amorphous In-Ga oxide (In:Ga = 2:1), In atom (bonded to 5 O; 3.38 Å from the defect) at interstitial H (charge +1; as a hydroxyl; nearest metals Ga at 2.5 Å, In at 2.7 Å, In at 2.8 Å, Ga at 3.1 Å and In at 3.1 Å) by r²SCAN (remark: such values missed their lab check, which had only other elements; a learned potential made the glass; includes a lasting rearrangement of the glass) → C_Q (e²qQ/h) of ¹¹⁵In 79 MHz, quadrupole asymmetry parameter η 0.85
freestanding (111)-oriented monoclinic HfO2 (P21/c) thin film with a thickness of 6 cation layers, bare, doped with 1 Ti for Hf per 49 Å² cell, dopants in the second cation layer by one-shot HSE06 on r²SCAN+rVV10 orbitals and geometries (remark: not checked against measurements; the k-mesh can miss a band edge) → ionization energy of the surface near the dopants 7.93 eV, ionization potential on the side away from the dopants 7.80 eV, E_vac − E_CBM at the surface near the dopants 2.97 eV, electron affinity of the far surface 2.85 eV, theoretical band gap E_g (counting any surface states) 4.95 eV
HNMe2 adsorbed on Cu(100), with half a layer of Cl in fourfold hollows (c(2×2)), coverage 0.99 per nm², intact by r²SCAN+rVV10 in VASP (remark: not checked against measurements) → adsorption energy E_ads (negative = exothermic) -0.33 eV
second intermediate in the aqueous oxidation of the Si-Si bond of SiF3-SiH2F (a cluster model of silicon) by HO2⁻, 3 further explicit waters, etchant at 1 mol/L, multistep oxidation; at this point: with the bond whole by B3LYP-D4/C-PCM → silicon–silicon separation along the bond to the leaving group 2.363 Å
amorphous Ga-Zn oxide (Ga:Zn = 5:1), O atom (bonded to 3 Ga; 2.23 Å from the defect) at an O vacancy holding one H (charge +1; as H on metal; the missing O was bonded to 3 Ga; nearest metals Ga at 1.9 Å, Ga at 2.0 Å, Ga at 2.3 Å, Ga at 3.4 Å and Ga at 3.4 Å) by r²SCAN (remark: such values missed their lab check; a learned potential made the glass) → ¹⁷O quadrupole coupling constant (C_Q) 5.07 MHz, quadrupole asymmetry parameter η 0.47
Zr2Al2O7 in the amorphous state, one H2 molecule, at one cell's lowest site, centred 2.26 Å from the nearest atom of the undisturbed glass, closest contact H to O 2.01 Å by PBE0-D3(BJ) on r²SCAN+rVV10 geometries (remark: not checked against measurements; a learned potential made the glass; for the intact gas, which may also react with the glass) → ΔE_sol (free gas → dissolved state, negative if exothermic) 0.05 eV
amorphous In-Ga mixed oxide with a molar In-to-Ga ratio of 1:2, H on metal at interstitial H (charge -1) by r²SCAN (remark: such values missed their lab check, which had only other elements; a learned potential made the glass; some sites include a lasting rearrangement of the glass; most sites probably have a lower form) → average absolute value of C_Q(²H) across 32 sites 0.066 MHz, magnitude of the ²H NQCC C_Q, lowest of 32 sites 0.035 MHz, largest ²H NMR quadrupolar coupling magnitude C_Q in a set of 32 sites 0.095 MHz, 1σ width of the distribution of ²H quadrupolar coupling (C_Q) magnitudes over 32 sites 0.018 MHz, mean ²H abs(C_Q), 7 sites bonded to 1 Ga 0.082 MHz, mean ²H abs(C_Q), 5 sites bonded to 2 Ga 0.081 MHz
β-Ga2O3, Cl-Zn pair (ClO–ZnGa), charge +1, spin 1/2, on the Ga site with 4 O at a mean 1.84 Å and the O site with 3 Ga at a mean 1.91 Å, about C1 symmetry, nucleus: O with 3 Ga at 1.88 to 2.08 Å, 2.34 Å from the atom with the most spin by HSE06 → net p-electron spin within the atom's projector augmented-wave sphere 0.277 electrons